Calculated properties

tetragonal SrPdZnSn$_2$ intermetallic (P4/nmm) / r2SCAN+D3(BJ) / density of states within about 0.2 eV of the Fermi level 0.377 states/eV per atom